DFT results

Hf4S4SeTe3 (P1) by rev-vdW-DF2 (remark: doubtful: it relaxed to a cell whose proportions differ from the given one's by over 8%) => density of states within about 0.4 eV of the Fermi level 0.207 states/eV per atom
ordered YTe0.5Se0.5 (R3m), point defect Br_Se, 1 in 7 by r²SCAN+D3(BJ)+SOC (remark: doubtful) => density of states within about 0.4 eV of the Fermi level 0.452 states/eV per atom
CaYSc2Se4 (P2/m), point defect Pb_Ca, 1 in 4 by DFT-PBEsol => density of states within about 0.4 eV of the Fermi level 0.520 states/eV per atom
Ba3FeTa2O9 (P-3m1), point defect Fe_Ta^0, 30-atom cell by MS0 => density of states within about 0.4 eV of the Fermi level 0.034 states/eV per atom, spin polarisation near the Fermi level -0.79 %, net spin moment of the cell 15 μB, largest spin moment on one atom 4.176 μB
1T-NbSe2 (P-3m1) by HISS => density of states within about 0.4 eV of the Fermi level 0.442 states/eV per atom
TaRu6Al5 (Cmmm) by DFT-r2SCAN => density of states within about 0.4 eV of the Fermi level 0.597 states/eV per atom
Nb5BSi3 (P6_3/mcm) by DFT-PBEsol => density of states within about 0.4 eV of the Fermi level 0.453 states/eV per atom
AgCu2I4 (I-4), point defect Br_I, 1 in 20 by DFT-r2SCAN => density of states within about 0.4 eV of the Fermi level 0.772 states/eV per atom
Hf5ZrRu6 (Cmmm) by DFT-r2SCAN => density of states within about 0.4 eV of the Fermi level 0.229 states/eV per atom
Ba2SrGa (P4/mmm) by DFT-HSE06 => density of states within about 0.4 eV of the Fermi level 0.790 states/eV per atom
MgRu2B2 (P4/mbm) by optB88-vdW => density of states within about 0.4 eV of the Fermi level 0.405 states/eV per atom
Hf3CrAl3Ge2 (P31m), neutral Hf vacancy, 27-atom cell by AM05 => density of states within about 0.4 eV of the Fermi level 0.504 states/eV per atom, spin polarisation near the Fermi level -22.51 %, net spin moment of the cell 3.071 μB, largest spin moment on one atom 1.989 μB
HfPd14Al (P4/mmm), point defect Va_Pd^0 (site 3 of 5), 32-atom cell by rMGGAC => density of states within about 0.4 eV of the Fermi level 0.903 states/eV per atom
Sr3Ta4O12 (Im-3), Ca substituting for Sr, 1 in 6 by vdW-DF2 => density of states within about 0.4 eV of the Fermi level 0.173 states/eV per atom
Ta5Nb2MoC8 (C2/m), vanadium substituting for Nb, 1 in 4 by DFT-HSE06 => density of states within about 0.4 eV of the Fermi level 0.278 states/eV per atom
YRhAu2 (P4/mmm), point defect Ar_i^0, 32-atom cell by DFT-PBEsol => density of states within about 0.4 eV of the Fermi level 0.380 states/eV per atom
MgMnHfSe4 (Imma), neutral Hf vacancy, 28-atom cell by BEEF-vdW => density of states within about 0.4 eV of the Fermi level 0.397 states/eV per atom, net spin moment of the cell 0.014 μB, largest spin moment on one atom 3.699 μB
Co2ZrSi2 (I4/mmm) by N12 => density of states within about 0.4 eV of the Fermi level 0.592 states/eV per atom
Nb5MoSn2 (P-4m2), neutral Sn vacancy, 32-atom cell by SG4 => density of states within about 0.4 eV of the Fermi level 1.080 states/eV per atom
Zr5AlPb2 (I4/mcm) by DFT-r2SCAN => density of states within about 0.4 eV of the Fermi level 0.883 states/eV per atom
Zr3Pt2Ni (P21/m) by DFT-r2SCAN => density of states within about 0.4 eV of the Fermi level 0.687 states/eV per atom
MnNb2S4Se2 (P3m1) by r²SCAN+rVV10 (remark: not the ground state) => density of states within about 0.4 eV of the Fermi level 0.404 states/eV per atom, spin polarisation near the Fermi level 22.15 %, largest spin moment on one atom 3.381 μB
Sr2PdIn2Sn4 (I4/mmm), neutral Pd interstitial, 36-atom cell by BEEF-vdW => density of states within about 0.4 eV of the Fermi level 0.473 states/eV per atom
Os2B3 (P6_3/mmc), point defect Mo_Os, 1 in 16 by DFT-HSE06 => density of states within about 0.4 eV of the Fermi level 0.135 states/eV per atom
LaScP (I4/mmm), Zr substituting for Sc, 25% Zr by DFT-r2SCAN => density of states within about 0.4 eV of the Fermi level 1.098 states/eV per atom
Cr3Si-type V3Pt, point defect Ru_V, 1 in 24 by DFT-r2SCAN => density of states within about 0.4 eV of the Fermi level 1.128 states/eV per atom
Ca2PdAl3 (R-3m), Ga substituting for Al, 1 in 12 by BEEF-vdW => density of states within about 0.4 eV of the Fermi level 0.483 states/eV per atom
Sc5O2 (C2/c), point defect C_O, 25% C by DFT-r2SCAN => density of states within about 0.4 eV of the Fermi level 1.016 states/eV per atom
W2Ru5Co (Amm2), point defect O_i^0, 32-atom cell by DFT-PBEsol => density of states within about 0.4 eV of the Fermi level 0.840 states/eV per atom
A15 Nb3Pt (Pm-3n), point defect Pb_Nb, 1 in 24 by optB88-vdW => density of states within about 0.4 eV of the Fermi level 1.002 states/eV per atom
ordered Pt3Ge1.5Si0.5 (C2/m), point defect Va_Pt^0 (next to 3 Ge, 4 Pt and 2 Si), 30-atom cell by BEEF-vdW => density of states within about 0.4 eV of the Fermi level 0.355 states/eV per atom
4H(a)-tantalum diselenide, point defect Pt_Ta (site 3 of 3), 25% Pt by rVV10 => density of states within about 0.4 eV of the Fermi level 0.687 states/eV per atom